RbMnHP<sub>3</sub>O<sub>10</sub> (C2) was studied in r2SCAN+U, where its convex hull distance ΔE<sub>hull</sub> equals 0.0 meV per atom and its mass per unit volume equals 2.93 g cm⁻³. Within r²SCAN, BaCaFeN<sub>2</sub> (C2/m) is found to have a ratio of bulk modulus to shear modulus of 2.28, a speed of longitudinal sound waves of 4.54 km/s, a transverse sound velocity of 2.39 km/s, a Debye sound velocity v<sub>D</sub> of 2.67 km/s, a Debye temperature θ<sub>D</sub> of 295 K and a κ<sub>min</sub> of 0.71 W/(m·K). Within r2SCAN+rVV10, Tl<sub>3</sub>Nd<sub>3</sub>NpS<sub>8</sub> (R-3m) is found to have a cell volume per atom of 29.1 Å^3/atom. TeSe<sub>2</sub> (P1) was studied in r2SCAN+rVV10, where its convex hull distance ΔE<sub>hull</sub> equals 36 meV per atom, its E<sub>coh</sub> equals 2.61 eV atom⁻¹, its mass per unit volume equals 5.18 g cm⁻³ and its ΔH<sub>f</sub> (incl. SOC) equals 0.023 eV atom⁻¹. Within r²SCAN, La<sub>2</sub>CrGa<sub>6</sub> (Fm-3m) is found to have a normalized volume derivative of the magnetic moment, (V/M)(dM/dV) of 0.94 and a bulk modulus of 71.2 GPa. Within r2SCAN + SOC, LaMg<sub>2</sub>Ni<sub>9</sub> (R-3m) is found to have an anisotropy constant K of -0.035 MJ/m³, a magnetic anisotropy energy (MAE) of -0.0039 meV per magnetic atom and a total spin magnetisation (μ₀M_spin) of 0.23 T. Within r²SCAN, lammerite (cupric arsenate) is found to have a dE_g/dP of 5.1 meV/GPa, a calculated band-gap deformation potential dE_g/d ln V of -0.55 eV, a calculated direct-gap volume deformation potential a<sub>V</sub> of -1.16 eV, a normalized volume derivative of the magnetic moment, (V/M)(dM/dV) of 0.16 and a bulk modulus of 109 GPa. CuIn<sub>2</sub>AsTe<sub>2</sub> (I-4m2) was studied in HSE, where its calculated direct band gap equals 0.63 eV, its calculated band gap with SOC equals 0.42 eV and its calculated SOC-corrected minimum direct gap equals 0.42 eV. Within r2SCAN+U, CaW(PO<sub>4</sub>)<sub>2</sub> (C2/m) is found to have a mass per unit volume of 4.54 g cm⁻³. Within r²SCAN, FrLiSnF<sub>6</sub> (P312) is found to have a first-neighbor distance r(Sn–F) of 1.98 Å, a first-neighbor distance r(Li–F) of 2.05 Å and a first-neighbor distance r(Fr–F) of 3.06 Å. Within r2SCAN+rVV10, PdO<sub>2</sub> (palladium dioxide) (P-3m1) is found to have a bulk modulus B of 85 GPa. Within r²SCAN, BaCa<sub>4</sub>Pd (P2<sub>1</sub>/m) is found to have a barium 5p occupation number per atom of 6.0, a centre of gravity of the occupied Ba 5p states with respect to the Fermi energy of -14.81 eV, a palladium 4d occupation number per atom of 9.7 and a centre of gravity of the occupied Pd 4d states with respect to the Fermi energy of -3.08 eV. Within r²SCAN, YNp<sub>5</sub>P<sub>6</sub> (C2/m) is found to have a net magnetic moment μ of 1.62 μB per atom. Within r²SCAN, Ni<sub>2</sub>PdBi<sub>4</sub> (C2/m) is found to have a G of 29.9 GPa, a Young's modulus of 78.3 GPa, a negative ratio of transverse to axial strain of 0.31, a mass per unit volume of 11 g cm⁻³, a bulk modulus of 67.6 GPa and an A<sub>U</sub> of 0.17. Within r2SCAN+U, CoPtCrO<sub>6</sub> (C2/c) is found to have a Fermi-level DOS projected onto Co 3d orbitals (per eV per Co atom) of 0.19, a Fermi-level DOS projected onto Pt 5d orbitals (per eV per Pt atom) of 0.23, a Fermi-level DOS projected onto Cr 3d orbitals (per eV per Cr atom) of 0.35 and a Fermi-level DOS projected onto O 2p orbitals (per eV per O atom) of 0.17. Within r²SCAN, YAu<sub>2</sub> (I4/mmm) is found to have an ε″ (interband, 3 eV) of 13 and an ε″ (interband, 5 eV) of 7.4.